First-principles data

the first intermediate in the aqueous cleavage of the Si-Si bond of SiH2-SiH2 in the ring SiH2(SiH2)4 (a cluster model of amorphous silicon) by F⁻ (3 further explicit waters, etchant at 1 mol/L, associative path; at this point: adduct) was studied in B3LYP-D4/C-PCM, where its Si-Si distance (bond to the leaving group) equals 2.349 Å, its Si-F distance (new bond) equals 1.993 Å and its angle between the new bond and the bond to the leaving group equals 90 degrees.
the gas-phase dissociative ionization e⁻ + SiMe3(NHMe) → SiMe2(NHMe) + CH3⁺ + 2 e⁻ was studied in PBE0-D3(BJ)//ωB97X-D3(BJ) (remark: not checked against measurements), where its thermochemical threshold energy at 0 K equals 13.71 eV.
A Hf atom (bonded to 5 O at 1.99 to 2.21 Å and 1 N at 2.17 Å; bonded to the added O; 2.2 Å into the monoclinic HfO2(010) from the electrode's outer plane) at interstitial O (2.1 Å into the monoclinic HfO2(010) from the electrode's outer plane) in a stack of TiN(001)/m-HfO₂(010)/TiN(001) stack was studied in LAK ΔSCF on r²SCAN geometries (remark: atoms' shifts narrowly missed their lab check; one small model of the interface; the stack has a lower, rebuilt form; includes a wider rearrangement of the stack; atoms move off their sites; without the defect, a final state screened by an electron from the metal, up to 1 eV under the poorly screened one; a final state screened by an electron from the metal, up to 1 eV under the poorly screened one; the frozen core made Hf's shifts 21% too large in test molecules), where its core-level Hf 4f binding-energy shift (relative to the same atom without the defect) equals -0.64 eV.
gaseous RuF4⁺ (doublet, cation of: ruthenium tetrafluoride) was studied in r²SCAN-D4//ωB97X-D3(BJ) (remark: a ground state's spin is unsure), where its electronic energy of the quartet relative to the doublet equals -0.04 eV.
the NiSi(111) slab with one Pt atom substituted at the Ni site 0.5 Å below its Ni/Si-terminated surface (axes b < a < c) was studied in r²SCAN+rVV10 on rescaled rev-vdW-DF2 geometries (remark: the same calculation in rev-vdW-DF2 missed its lab check on pure metals), where its substitution energy (Pt taken from solid Pt, Ni returned to ferromagnetic solid Ni) equals -0.61 eV and its segregation energy (from the like site 4.0 Å deep, negative if this site is favored) equals -0.36 eV.
gaseous Si(OCH3)2(CH2CH2CH3)(OSiH2OSiH2OSiH2OCH3) was studied in ωB97X-D3(BJ), where its dipole moment equals 0.87 D.
Chromium substituting for niobium (Cr_Nb) in ferroelectric lithium niobate was studied in r²SCAN with HSE06 band edges (remark: a charge may not be stable; this method missed its lab check on levels), where its zero phonon line (electron capture at charge 0) equals 2.53 eV, its relaxation energy (electron capture at charge 0) equals 1.03 eV, its mean phonon energy (electron capture at charge 0) equals 80 meV, its lower bound on the Huang Rhys factor (electron capture at charge 0) equals 12.9, its classical barrier to nonradiative capture (electron capture at charge 0) equals 0.54 eV and its emission width at 300 K (electron capture at charge 0) equals 0.71 eV.
Arsenic substituting for oxygen (As_O) in ordered Hf₀.₅Zr₀.₅O₂ (P2₁) (an ordered alloy, on the 2a site with 2 Zr + 1 Hf + 1 O neighbours at a mean 2.21 Å, with the pure elements as reservoirs) was studied in rev-vdW-DF2 with HSE06 band edges (remark: not checked against measurements), where its formation energy with Fermi level in mid gap equals 8.74 eV and its most stable charge with Fermi level in mid gap equals 1 e.
Within r²SCAN-D4//ωB97X-D3(BJ), the gas-phase dissociation nPrCOOH → CH3CH2CH2CO + OH (parent molecule: butyric acid) (remark: not checked against measurements) is found to have a bond dissociation energy at 0 K of 4.52 eV.
Within B2GP-PLYP-D3(BJ)//ωB97X-D3(BJ), gaseous GeMe(NH2)3 (name: triamino(methyl)germane) (remark: not checked against measurements) is found to have a vertical ionization energy of 8.99 eV and an adiabatic ionization energy of 8.32 eV.
P_Sn in free-standing monolayer 1T-SnS₂ was studied in r²SCAN+rVV10 (remark: not checked against measurements), where its formation energy when neutral (from black P and α-Sn) equals 2.23 eV.
Within scalar-relativistic ωB97M-V, an isolated pair of neutral Sc and Cr atoms (lowest electronic state found, classical scattering by the repulsive part of the potential, by centre-of-mass energy) (remark: not checked against measurements) is found to have a momentum-transfer cross section (at 100 eV) of 2.99 Å², a momentum-transfer cross section (at 300 eV) of 1.81 Å², a momentum-transfer cross section (at 1000 eV) of 0.974 Å² and a momentum-transfer cross section (at 3000 eV) of 0.467 Å².
the aqueous cleavage of the Si-Si bond of SiH(SiH3)2-SiH3 (a cluster model of silicon) by HF with H3O⁺ (3 further explicit waters, etchant at 1 mol/L, its parts already together, associative path) was studied in B3LYP-D4/C-PCM (remark: this method missed its lab check), where its Gibbs energy rise at 25 °C (between the two points that set ωB97M-V's barrier) equals 167.3 kJ/mol.
The reaction Si-O + HCl → Si-Cl + H-O of one molecule with one Si-O bond in a-SiOC (9 at.% C, H-free, Si₄₂C₁₀O₆₄ supercell) (at one 1.67 Å bond picked as typical, with the attacked Si bonded to 3 O and 1 C, and the leaving O to 2 Si at an angle of 131° to the bond) was studied in r²SCAN+rVV10 (remark: barely checked against measurements; the glass is a bond-switching model; probably about 0.2 eV too low, to judge by coupled cluster on molecules), where its transition-state energy (relative to the free gas and the empty glass) equals 1.59 eV and its activation barrier (from the molecule's lowest state beside the bond) equals 2.15 eV.
polar orthorhombic (Pca21) HfO2 with Al on 12.5% of the cation sites and compensating vacancies on 3.12% of the O sites, with the dopants clustered on neighbouring sites (stress-free, Hf28Al4O62 cell, uniform polarization reversal through the tetragonal structure) was studied in r²SCAN+rVV10 (remark: the tetragonal structure is distorted), where its volume per cation site (at the transition state) equals 33.15 Å³ and its calculated band gap (at the transition state) equals 4.5 eV.
Within HSE06-D3(BJ)//r²SCAN+rVV10, the reaction Al* + F* + HNMe2(g) → Al(NMe2)* + HF(g) at a top Al atom (originally bonded to 5 F) on amorphous AlF3 (1.39 nm² cell) (remark: not checked against measurements; one site of one small amorphous model) is found to have a reaction energy of the ligand's uptake of 0.88 eV.